DFT results

Q: What does PBE give for a two-dimensional crystal of Re<sub>3</sub>S<sub>4</sub>Se<sub>2</sub> (remark: doubtful: it includes the strain energy of another functional's geometry)?
A: The E<sub>f</sub> is -0.27 eV atom⁻¹.

Q: What does PBEsol give for titanium orthosilicate (I4<sub>1</sub>md, #109) (at 6 GPa)?
A: The computed minimum direct band gap is 1.530 eV.

Task: estimate the rev-vdW-DF2 result for In<sub>2</sub>B<sub>3</sub>Sb<sub>5</sub> (Fmm2, #42) (at 0.5 GPa).
Answer: mean atomic volume 23.9 A^3/atom

Q: What does PET-MAD-S 1.6 (machine-learned potential) give for Ag<sub>2</sub>CdTl (Pmm2, #25)?
A: The G<sub>Hill</sub> is 14.84 GPa, the E<sub>VRH</sub> is 40.70 GPa, the VRH Poisson's ratio is 0.371, the v<sub>L</sub> (polycrystal) is 2.596 km/s, the transverse wave speed c<sub>T</sub> in a polycrystalline solid is 1.175 km/s and the Θ<sub>D</sub> (elastic) is 144.0 K.

Q: What does PBEsol give for Sr2H2ClBr (P4mm) (at 16 GPa)?
A: The a is 3.866 Å, the unit-cell edge length c is 6.310 Å, the calculated density is 5.152 g cm⁻³, the ⟨d<sub>NN</sub>⟩ is 2.486 Å, the minimum distance from H to its nearest neighbors is 2.286 Å and the longest center-to-vertex distance in the H coordination polyhedron is 2.288 Å.

Q: What does PBEsol give for CdZnSSe (Pmm2, #25) (+2.4% uniaxial strain along [010])?
A: The a is 4.005 Å, the b-axis lattice constant is 4.151 Å, the unit-cell edge length c is 5.691 Å, the calculated density is 5.069 g cm⁻³, the ⟨d<sub>NN</sub>⟩ is 2.426 Å and the minimum distance from Zn to its nearest neighbors is 2.357 Å.

Q: What does BLYP give for PbHfSi<sub>3</sub>O<sub>9</sub> (P-6c2, #188)?
A: The computed minimum direct band gap is 3.700 eV.

Q: What does PBE give for Zr3Ge2O10 (I4/mmm) (at 1.5 GPa)?
A: The mean atomic volume is 10.5 A^3/atom.

As measured, CuGaS2 (chalcopyrite, I-42d) has a band gap of 2.44 eV.
Q: What does HSEsol give for CuGaS2 (Pmm2)?
A: The computed band gap is 1.70 eV.

Q: What does SevenNet-0 (machine-learned potential) give for HfSiC<sub>2</sub> (P6<sub>3</sub>mc, #186) (-1.6% biaxial strain in the (0001) plane)?
A: The total energy per atom referenced to zero strain is 6.233 meV/atom and the average in-plane stress (tensile positive) is -4.996 GPa.

Measurements on unstrained SiC (alpha, wurtzite, P63mc) find an electron mass of 0.6 m_e (300 K).
Q: What does LAK give for 27R-carborundum (+2% biaxial strain in the (0001) plane)?
A: The electron effective mass m* is 0.40 m0.

As measured, SrCl2 (Fm-3m) has a band gap of 7.5 eV.
Q: What does GW (G₀W₀@LDA) give for fluorite-type strontium dichloride?
A: The computed minimum direct band gap is 8.086 eV.

Task: estimate the PBE result for InGaAlN3 (P3m1) (at 6 GPa).
Answer: volume change -3.509 %

In experiments on HfSiO4 (amorphous) at ambient pressure, the band gap is 6.0 eV.
Q: What does r2SCANh give for HfSiO4 (R-3m) (at 8 GPa)?
A: The computed band gap is 4.77 eV.

Q: What does PBEsol give for Sn<sub>2</sub>SeTe (R-3m, #166) (remark: without LO-TO splitting)?
A: The ω<sub>max</sub>(Γ) is 128 cm⁻¹.

As measured, WC (P-6m2) at ambient pressure has a density of 15.7 g/cm³ (pore-free). As measured, WC (simple hexagonal, P-6m2) at ambient pressure has a = 2.9, c = 2.831 Å.
Task: estimate the PBE result for alpha-tungsten monocarbide (at 4 GPa).
Answer: a 2.911 Å, unit-cell edge length c 2.840 Å, calculated density 15.60 g cm⁻³, ⟨d<sub>NN</sub>⟩ 2.200 Å, minimum distance from C to its nearest neighbors 2.200 Å and longest center-to-vertex distance in the C coordination polyhedron 2.200 Å

Task: estimate the rigid-ion Morse (force field) result for TiSi<sub>2</sub>O<sub>6</sub> (C222, #21) (-1.6% uniaxial strain along [010]).
Answer: total energy per atom referenced to zero strain 1.105 meV/atom and stress along the uniaxial loading direction (positive for tension) -1.395 GPa

Q: What does r2SCAN give for In<sub>6</sub>Se<sub>7</sub> (P2<sub>1</sub>/m, #11) (+1.6% biaxial strain in the (001) plane)?
A: The longest center-to-vertex distance in the In coordination polyhedron is 3.255 Å and the ε<sub>⊥</sub> (normal to the (001) plane) is -1.589 %.

Q: What does WC give for BaCaMn2Bi4 (P4mm) (remark: not the ground state)?
A: The total magnetic moment per atom is 0.97 μ_B/atom.

When CoCO3 (R-3c) is measured, the formation enthalpy is -172.8 kcal/mol.
Task: estimate the TPSS result for CoCO3 (R-3c) (spins ferromagnetic) (remark: doubtful: it includes the strain energy of another functional's geometry).
Answer: E<sub>f</sub> -1.13 eV atom⁻¹

Q: What does HSE06@PBE give for Ru4Ge3Si (R3) (+2% biaxial strain in the (0001) plane) (remark: doubtful: the step to a band edge, which was taken from another method's bands, may not hold here)?
A: The computed minimum direct band gap is 0.289 eV.

Q: What does rev-vdW-DF2 give for Sc<sub>2</sub>InYN<sub>4</sub> (P2/m, #10)?
A: The electron effective mass m* is 0.28 m0.

Task: estimate the HSE06 result for Ag<sub>4</sub>I<sub>3</sub>Cl (Pm-3m, #221).
Answer: computed minimum direct band gap 3.182 eV

Q: What does PW91 give for Mn<sub>2</sub>Ni<sub>2</sub>N (Cmmm, #65)?
A: The total magnetic moment per atom is 1.24 μ_B/atom.